Hg2P2Se6 (R-3); HSE06+D3; net spin moment: 0.00 Bohr magnetons per atom
Mg2Ga (Pnma); r2SCAN; density: 3.31 g/cm³; formation energy ΔE<sub>cp</sub> relative to the most competing phases: 17 meV per atom; energy of cohesion: 2.22 eV/atom; electronic DOS g(E<sub>F</sub>): 0.30 per eV per atom [lab value: Mg2Ga (P-62c): density = 3.25 g/cm³ (single crystal, X-ray density)]
Cs2AuInP2 (Ibam), temperature: 300; Boltzmann equation in PET-MAD, on a structure that the potential relaxed and DFT didn't; orientationally averaged κ<sub>ph</sub> at T = 300 K from the BTE with MLIP force constants: 0.84 W/(m K); κ<sub>L</sub> along the highest-κ<sub>L</sub> direction (BTE, MLIP, 300 K): 1.03 W/(m K); lattice thermal conductivity along the least conductive direction at 300 K (BTE, machine-learned potential): 0.48 W/(m K); κ<sub>L</sub>,max/κ<sub>L</sub>,min at 300 K (MLIP, BTE): 2.12; κ<sub>L</sub>,avg (300 K, isotopically pure, BTE, MLIP): 0.84 W/(m K); average phonon broadening relative to mode frequency at 300 K from the BTE with a machine-learning force field: 2.9 %
NbZrCN (P4/mmm); r2SCAN; formation energy from the elements: -1.23 eV/atom
La<sub>2</sub>EuAl<sub>2</sub>O<sub>7</sub> (lanthanum europium aluminum oxide) (I4/mmm); r2SCAN; density: 6.87 g/cm³; formation energy ΔE<sub>cp</sub> relative to the most competing phases: 24 meV per atom; energy of cohesion: 6.59 eV/atom; electronic DOS g(E<sub>F</sub>): 0.34 per eV per atom
TiRhAu<sub>2</sub> intermetallic (Pmmn); r2SCAN; formation energy from the elements: -0.45 eV/atom
Li<sub>4</sub>Mn<sub>2</sub>CuAs<sub>3</sub> (lithium manganese copper arsenide) (P6<sub>3</sub>/mmc); r2SCAN; net spin moment: 0.00 Bohr magnetons per atom
SnSO<sub>4</sub>I<sub>2</sub> (P4/nmm); r2SCAN+rVV10, calibrated; isomer shift δ(¹¹⁹Sn): 1.05 mm/s
ordered Ga<sub>0.2</sub>Al<sub>0.8</sub> (Cmcm); r2SCAN; net spin moment: 0.00 Bohr magnetons per atom
Ca<sub>2</sub>Mg<sub>2</sub>Hg intermetallic (I4/mmm); r2SCAN; density: 3.98 g/cm³; formation energy ΔE<sub>cp</sub> relative to the most competing phases: 33 meV per atom; energy of cohesion: 1.90 eV/atom; electronic DOS g(E<sub>F</sub>): 0.53 per eV per atom
NaSi2BO6 (P1); r2SCAN (remark: without LO-TO splitting); ω<sub>max</sub>(Γ): 1183 1/cm
Mg6Ta2CdC (P-3m1); r2SCAN; net spin moment: 0.00 Bohr magnetons per atom
monoclinic Li<sub>2</sub>SO<sub>4</sub>; r2SCAN; density: 2.24 g/cm³; formation energy ΔE<sub>cp</sub> relative to the most competing phases: -142 meV per atom; energy of cohesion: 4.54 eV/atom [lab value: density = 2.21 g/cm³ (α, monoclinic)]
CaMgCd intermetallic (Pnma); r2SCAN, from the optical spectrum; Drude plasma frequency: 4.43 eV
Li<sub>3</sub>Pd<sub>2</sub> intermetallic (R-3m); r2SCAN; net spin moment: 0.00 Bohr magnetons per atom
Sn<sub>3</sub>KSbTe<sub>5</sub> (R3m); r2SCAN; high-frequency relative permittivity: 25.55
Li<sub>3</sub>CaHg<sub>2</sub> intermetallic (P6/mmm); PBEsol; net spin moment: 0.00 Bohr magnetons per atom
CsCuSe<sub>4</sub> (cesium copper selenide) (P2<sub>1</sub>2<sub>1</sub>2<sub>1</sub>); r2SCAN; high-frequency relative permittivity: 7.36
YbZnSi (ytterbium zinc silicide) (P-6m2); r2SCAN (remark: the magnetic order is undecided); site magnetic moment (max.): 0.26 Bohr magnetons; μ<sub>0M</sub>: 0.05 T; absolute spin polarisation at the Fermi level: 77 %; energy advantage of parallel spin alignment over the best alternative arrangement: 1 meV per magnetic atom
BiSbSeS2 (R3m); r2SCAN+rVV10; minimum optical phonon frequency at q = 0: 47 1/cm; maximum zone-center phonon frequency with LO-TO splitting: 269 1/cm; mean wavenumber of the polar vibrational modes: 68 1/cm
RbSbF4 (P21/m); HSE06; atomic volume: 21.0 Å³ per atom
Ga<sub>2</sub>Te<sub>5</sub> (gallium telluride) (I4/m); r2SCAN+rVV10; atomic volume: 31.6 Å³ per atom
Al<sub>2</sub>K<sub>2</sub>As<sub>2</sub>O<sub>7</sub> (R-3m); DD-r2SCANH with spin-orbit coupling; calculated band gap: 7.65 eV
Cu<sub>2</sub>ZnGa intermetallic (Pnma); r2SCAN; density: 8.51 g/cm³; formation energy ΔE<sub>cp</sub> relative to the most competing phases: 21 meV per atom; electronic DOS g(E<sub>F</sub>): 0.23 per eV per atom